Simulation summary

Q: What does HSE06+D3(BJ) give for a 2D sheet of Sn2S2SeTe [#6] (1 layer) (remark: doubtful: it includes the strain energy of another functional's geometry)?
A: The ΔHf is -0.26 eV/atom.